Computed values

r²SCAN ΔSCF gives a Zn atom (with a share of the trapped electrons; neighbours O at 2.02, 2.04 and 2.19 Å; nearest metal Ga at 2.64 Å; 1.73 Å from the defect) at an O vacancy (charge 0; the missing O was bonded to 1 In, 2 Ga and 1 Zn; nearest metals Ga at 1.5 Å, Zn at 1.7 Å, Ga at 2.4 Å, In at 2.5 Å and In at 3.5 Å) in amorphous InGaZnO4 (cooled at 270 K/ps) (remark: not checked against measurements; a learned potential made the glass) a core-level Zn 2p binding-energy shift (relative to its element's mean in the defect-free film) of 0.05 eV.